Computed values

formula & system & theory & shortest bond from adsorbate Ru to surface Al [Å] & shortest bond from adsorbate Ru to surface Ru [Å] & shortest bond from adsorbate N to surface Ru [Å] & shortest bond from adsorbate C to surface Ru [Å] & shortest bond from adsorbate N to surface Al [Å] & longest Ru-N bond length within the adsorbate [Å] \\
\hline
Ru(Me-amd)2(CO) adsorbed on Al/Ru-terminated RuAl(110) & Me-amd: N,N'-dimethylacetamidinate & rev-vdW-DF2 & 2.30 & 2.83 & 2.08 & 2.08 & 1.94 & 2.26 \\